formula  space group  system  method  result
FeCo3  I4/mmm  -  DFT (LDA)  net moment 1.78 μB/atom
tetragonal V<sub>2</sub>PdCu  P4/mmm, #123  +1.5% shear strain between [001] and [110]  AM05  density of states within about 0.2 eV of the Fermi level 0.987 states/eV per atom; mean Fermi velocity 3.119 10⁵ m/s; energy relative to the unstrained cell 1.136 meV/atom; shear stress 1.877 GPa